According to ωB97M(2)//PBE0-D3(BJ), the gas-phase reaction SiF3(NEtMe) → SiF3 + NEtMe (remark: not checked against measurements) has a bond dissociation enthalpy, ΔH_298 of 443.4 kJ/mol.
At the ωB97M-V//PBE0-D3(BJ) level, the gas-phase reaction GaCl2(NMe2) → GaCl2 + NMe2 (remark: not checked against measurements) shows a bond dissociation enthalpy, ΔH_298 of 306.5 kJ/mol, a reaction free energy at 298 K and 1 bar of 250 kJ/mol, a reaction free energy at 500 K and 1 bar of 211 kJ/mol and a reaction free energy at 700 K and 1 bar of 173 kJ/mol.
At the r²SCAN-D4//PBE0-D3(BJ) level, the gas-phase reaction TaF4(OEt) → TaF4 + OEt (remark: not checked against measurements) shows a bond dissociation enthalpy, ΔH_298 of 429.6 kJ/mol.
According to ωB97M(2)//PBE0-D3(BJ), the gas-phase reaction Re(CO)4 → Re(CO)3 + CO (remark: not checked against measurements) has a bond dissociation enthalpy, ΔH_298 of 205.2 kJ/mol.
According to ωB97M(2)//PBE0-D3(BJ), the gas-phase reaction TaCl4(NEt2) → TaCl3(NEt2) + Cl has a bond dissociation enthalpy, ΔH_298 of 367.8 kJ/mol.
At the ωB97M-V//PBE0-D3(BJ) level, the gas-phase reaction BMe2Cl → BMe2 + Cl (remark: not checked against measurements) shows a bond dissociation enthalpy, ΔH_298 of 528.3 kJ/mol, a reaction free energy at 298 K and 1 bar of 486 kJ/mol, a reaction free energy at 500 K and 1 bar of 456 kJ/mol and a reaction free energy at 700 K and 1 bar of 427 kJ/mol.
According to PBE0-D3(BJ), the gas-phase reaction SeH(iBu) → SeH + iBu has a bond dissociation enthalpy, ΔH_298 of 260.5 kJ/mol and a ΔS(298 K, 1 bar) for the reaction of 157 J/(mol K).
At the ωB97M-V//PBE0-D3(BJ) level, the gas-phase reaction AlMe2(iPr) → AlMe2 + iPr (remark: not checked against measurements) shows a bond dissociation enthalpy, ΔH_298 of 309.2 kJ/mol, a reaction free energy at 298 K and 1 bar of 259 kJ/mol, a reaction free energy at 500 K and 1 bar of 224 kJ/mol and a reaction free energy at 700 K and 1 bar of 189 kJ/mol.
According to r²SCAN-D4//PBE0-D3(BJ), the gas-phase reaction SnH2(NMe2)2 → SnH(NMe2)2 + H has a bond dissociation enthalpy, ΔH_298 of 264.7 kJ/mol.
According to r²SCAN-D4//PBE0-D3(BJ), the gas-phase reaction Hf(NMe2)3(SH) → Hf(NMe2)3 + SH (remark: not checked against measurements) has a bond dissociation enthalpy, ΔH_298 of 412.9 kJ/mol.
According to r²SCAN-D4//PBE0-D3(BJ), the gas-phase reaction MgCp(vinyl) → MgCp + vinyl (remark: not checked against measurements) has a bond dissociation enthalpy, ΔH_298 of 274.2 kJ/mol.
At the PBE0-D3(BJ) level, the gas-phase reaction LaMe3 → LaMe2 + Me (remark: not checked against measurements) shows a bond dissociation enthalpy, ΔH_298 of 253.3 kJ/mol and a ΔS(298 K, 1 bar) for the reaction of 139 J/(mol K).
According to ωB97M-V//PBE0-D3(BJ), the gas-phase reaction W(PF3)6 → W(PF3)5 + PF3 (remark: this method missed its lab check) has a bond dissociation enthalpy, ΔH_298 of 208.2 kJ/mol, a reaction free energy at 298 K and 1 bar of 146 kJ/mol, a reaction free energy at 500 K and 1 bar of 101 kJ/mol and a reaction free energy at 700 K and 1 bar of 57 kJ/mol.
According to r²SCAN-D4//PBE0-D3(BJ), the gas-phase reaction BiF2 → BiF + F (remark: not checked against measurements; spin-orbit coupling is treated only roughly) has a bond dissociation enthalpy, ΔH_298 of 368.9 kJ/mol.
According to CCSD(T)//PBE0-D3(BJ), the gas-phase reaction SeMe(iPr) → SeMe + iPr has a bond dissociation enthalpy, ΔH_298 of 255.6 kJ/mol.
At the ωB97M-V//PBE0-D3(BJ) level, the gas-phase reaction NbF4Br → NbF4 + Br (remark: not checked against measurements) shows a bond dissociation enthalpy, ΔH_298 of 267.7 kJ/mol, a reaction free energy at 298 K and 1 bar of 227 kJ/mol, a reaction free energy at 500 K and 1 bar of 199 kJ/mol and a reaction free energy at 700 K and 1 bar of 170 kJ/mol.
At the PBE0-D3(BJ) level, the gas-phase reaction Zr(NMe2)4(SMe2) → Zr(NMe2)4 + Me2S (remark: not checked against measurements) shows a bond dissociation enthalpy, ΔH_298 of 41.1 kJ/mol and a ΔS(298 K, 1 bar) for the reaction of 178 J/(mol K).
According to r²SCAN-D4//PBE0-D3(BJ), the gas-phase reaction Ir(thd)(C2H4)2 → Ir(thd)(C2H4) + C2H4 (thd: 2,2,6,6-tetramethyl-3,5-heptanedionato) (remark: not checked against measurements) has a bond dissociation enthalpy, ΔH_298 of 242.5 kJ/mol.
According to PBE0-D3(BJ), the gas-phase reaction WF6(NH3) → WF6 + NH3 (remark: this method missed its lab check) has a bond dissociation enthalpy, ΔH_298 of 45.4 kJ/mol and a ΔS(298 K, 1 bar) for the reaction of 135 J/(mol K).
According to CCSD(T)//PBE0-D3(BJ), the gas-phase reaction InH2(OMe) → InH(OMe) + H (remark: not checked against measurements) has a bond dissociation enthalpy, ΔH_298 of 294.2 kJ/mol.
At the r²SCAN-D4//PBE0-D3(BJ) level, the gas-phase reaction AsCl2(NEt2) → AsCl2 + NEt2 (remark: not checked against measurements) shows a bond dissociation enthalpy, ΔH_298 of 223.6 kJ/mol.
According to PBE0-D3(BJ), the gas-phase reaction SnF4(PMe3) → SnF4 + PMe3 (remark: not checked against measurements) has a bond dissociation enthalpy, ΔH_298 of 140.0 kJ/mol and a ΔS(298 K, 1 bar) for the reaction of 151 J/(mol K).
At the r²SCAN-D4//PBE0-D3(BJ) level, the gas-phase reaction Zr(OMe)4(NH2Me) → Zr(OMe)4 + MeNH2 (remark: not checked against measurements) shows a bond dissociation enthalpy, ΔH_298 of 63.9 kJ/mol.
According to ωB97M-V//PBE0-D3(BJ), the gas-phase reaction RhCp(CO)(thf) → RhCp(thf) + CO (thf: tetrahydrofuran) (remark: not checked against measurements; unsure, as CCSD(T) disagrees) has a bond dissociation enthalpy, ΔH_298 of 187.0 kJ/mol, a reaction free energy at 298 K and 1 bar of 137 kJ/mol, a reaction free energy at 500 K and 1 bar of 102 kJ/mol and a reaction free energy at 700 K and 1 bar of 68 kJ/mol.